DFT results

Crystal, Space group, System, Method, Remark, Result
GeScSbSe2Te2, I-4m2, +1.2% uniaxial strain along [001], SevenNet-0 (machine-learned potential), -, elastic strain energy 0.989 meV per atom; stress along the uniaxial loading direction (positive for tension) 0.903 GPa
PdMnSbBi, P3m1, -0.75% biaxial strain in the (0001) plane, PET-OMat-S (machine-learned potential), -, elastic strain energy 0.628 meV per atom; average in-plane stress (tensile positive) -0.606 GPa
ZnSc2O4, Fd-3m, -2% biaxial strain in the (001) plane, rigid-ion Morse (force field), -, elastic strain energy 7.873 meV per atom; average in-plane stress (tensile positive) -5.460 GPa
GaN, -, -0.75% biaxial strain in the (0001) plane, DFT-PBEsol, -, elastic strain energy 1.822 meV per atom; average in-plane stress (tensile positive) -3.318 GPa
ordered In0.5Ga0.5As0.5Sb0.5, R3m, "-4.5% biaxial strain in the (0001) plane, other dimensions held", PET-MAD-S 1.6 (machine-learned potential), -, elastic strain energy 44.60 meV per atom; average in-plane stress (tensile positive) -6.081 GPa
W6Mo, R-3, +1.5% biaxial strain in the (0001) plane, MACE-MPA-0 (machine-learned potential), -, elastic strain energy 11.43 meV per atom; average in-plane stress (tensile positive) 7.452 GPa
NaGeNO, Pca21, +4.5% shear strain between [001] and [010], DFT-PBE, -, elastic strain energy 3.459 meV per atom; σ_shear 1.808 GPa
ordered Ba0.5Sr0.5TiO3, Pm, "+3% uniaxial strain along [100], other dimensions held", rigid-ion Morse (force field), doubtful, elastic strain energy 7.559 meV per atom; stress along the uniaxial loading direction (positive for tension) 6.163 GPa
ordered PtS0.5Se1.5, P3m1, +2.4% uniaxial strain along [11-20], PBE+D3(BJ), -, elastic strain energy 4.773 meV per atom; stress along the uniaxial loading direction (positive for tension) 3.391 GPa
cubic Rb2Se, -, +2.4% biaxial strain in the (110) plane, PET-MAD-S 1.6 (machine-learned potential), -, elastic strain energy 3.893 meV per atom; average in-plane stress (tensile positive) 0.584 GPa
ZrSnSe4, -, "2D form, -0.75% biaxial strain in its plane", DFT-PBEsol, -, elastic strain energy 1.126 meV per atom; mean normal membrane stress (tension positive) -0.583 N/m
CoNiO2, R-3m, -0.75% uniaxial strain along [0001], PET-OMat-S (machine-learned potential), -, elastic strain energy 0.355 meV per atom; stress along the uniaxial loading direction (positive for tension) -1.536 GPa
InGa2PBi2, I-4m2, +3% biaxial strain in the (001) plane, PET-OMAD-S (machine-learned potential), -, elastic strain energy 8.173 meV per atom; average in-plane stress (tensile positive) 1.470 GPa
WS2, -, "sheet, +2% uniaxial strain in its plane, at right angles to a shortest lattice vector, other dimensions held", DFT-r2SCAN, -, elastic strain energy 5.221 meV per atom; uniaxial membrane stress (negative in compression) 2.937 N/m
MoS2, -, "2D form, +0.8% biaxial strain in its plane", GFN1-xTB (tight binding), -, elastic strain energy 1.341 meV per atom; mean normal membrane stress (tension positive) 0.849 N/m
HfCoNiSi2, I-4m2, -1.2% biaxial strain in the (001) plane, PET-OMat-S (machine-learned potential), -, elastic strain energy 2.859 meV per atom; average in-plane stress (tensile positive) -2.877 GPa
FeRuCo2Ni2, Pm, -1% uniaxial strain along [010], PET-OMat-S (machine-learned potential), -, elastic strain energy 0.849 meV per atom; stress along the uniaxial loading direction (positive for tension) -2.370 GPa
HfSSe, -, "sheet, +1.6% biaxial strain in its plane", DFT-r2SCAN, -, elastic strain energy 5.761 meV per atom; mean normal membrane stress (tension positive) 1.481 N/m
La2PbHfO6, R-3, "+3% biaxial strain in the (0001) plane, other dimensions held", DFT-PBE, -, elastic strain energy 23.68 meV per atom; average in-plane stress (tensile positive) 7.366 GPa
In2PAs, R3m, +1.2% biaxial strain in the (0001) plane, PW91, doubtful: it includes the strain energy of another functional's geometry, elastic strain energy 3.922 meV per atom
MgZnSnO4, Imma, "+2.4% biaxial strain in the (001) plane, other dimensions held", rigid-ion Morse (force field), -, elastic strain energy 12.07 meV per atom; average in-plane stress (tensile positive) 6.654 GPa
SiGe, Cm, +0.75% shear strain between [001] and [010], DFT-PBEsol, -, elastic strain energy 0.165 meV per atom; σ_shear 0.318 GPa
MoAg, P4/mmm, "+2.4% biaxial strain in the (001) plane, other dimensions held", AM05, doubtful, elastic strain energy 28.21 meV per atom
ordered SrHf0.5Ti0.5O3, Amm2, +1.5% shear strain between [001] and [100], DFT-r2SCAN, -, elastic strain energy 0.862 meV per atom; σ_shear 1.409 GPa